Simulation summary

A P-on-In antisite paired with a Zn substitutional on In in zinc-blende InP was studied in r2SCAN, where its (+/0) thermodynamic transition level above the valence band edge equals 0.91 eV and its (0/-) thermodynamic transition level above the valence band edge equals 1.11 eV.
The Gd–Lu antisite pair in Gd5Lu3O12 (space group I2_12_12_1) (charge: 0) was studied in r2SCAN, where its energy required to interchange two atoms on nearby lattice sites equals -0.03 eV.
Within r²SCAN with HSE06 band edges, S on As's site in FeAs2 (space group Pnnm) (in the growth that favours it most) (remark: further charges may be stable) is found to have a formation energy for E_F in the middle of the band gap of 0.31 eV.
Within r2SCAN, Y2O2(CN2) (space group P-3m1) is found to have a distance between the nearest carbon and nitrogen atoms of 1.23 Å and a distance between the nearest yttrium and oxygen atoms of 2.22 Å.
Within r2SCAN, the (001) surface of BaAu2O4 (space group I41/a) (ending in half a plane of Au over 2 O, from the bulk band edges) is found to have an electron affinity χ of 3.75 eV.
Within r2SCAN, a random alloy of SrRhIr (space group Fd-3m) is found to have a mean magnitude of m_s(Rh) inside atomic spheres of 0.32 μB and a mean magnitude of m_s(Ir) inside atomic spheres of 0.26 μB.
A (111)-oriented surface of Heusler Cu2MnSn (top layer Sn, then Cu) was studied in r2SCAN, where its WF equals 4.79 eV.
Within r2SCAN, a (100)-oriented surface of Hf2AlGe3 (space group Amm2) (top layer half a layer of HfGe2, then HfAlGe) is found to have a WF of 4.37 eV.